Computed values

| Crystal | Symmetry | Case | Theory | Remark | Formation energy E_f [eV] |
|---|---|---|---|---|---|
| SrCa2YSe4 | P2/m | neutral Sr vacancy, 32-atom cell, from the pure elements | r2SCAN | - | 1.8 |
| Mg₂Cd₄SSe₅ | Pm | neutral vacant Se site (Va_Se) (site 3 of 5), relative to the pure elements, supercell of 48 atoms | PBEsol | - | 2.8 |
| Zr₂TiGeO₈ | P1 | neutral vacant Zr site (Va_Zr) (site 1 of 2), relative to the pure elements, supercell of 36 atoms | r2SCAN | - | 15.9 |
| ScZn2SbO6 | R3 | neutral O interstitial, 40-atom cell, from the pure elements | MS1 | doubtful: it includes the strain energy of another functional's geometry | 1.9 |
| Y₂HfN₃ | P3̄m1 | neutral Y antisite on the Hf site (Y_Hf), relative to the pure elements, supercell of 24 atoms | HSE06 | doubtful: it includes the strain energy of another functional's geometry | 0.0 |
| HfZr2Pd4As4 | P1 | neutral Zr interstitial, 33-atom cell, from the pure elements | MACE-MPA-0 (machine-learned potential) | - | -2.2 |
| InGa₃AlN₅ | R3m | neutral In antisite on the Ga site (In_Ga) (site 3 of 3), relative to the pure elements, supercell of 40 atoms | HSE06 | doubtful: it includes the strain energy of another functional's geometry | 1.6 |
| Zr₂Sn₃S₃Se₇ | P1 | neutral vacant Sn site (Va_Sn) (site 1 of 3), relative to the pure elements, supercell of 30 atoms | LDA | doubtful: it includes the strain energy of another functional's geometry | 4.2 |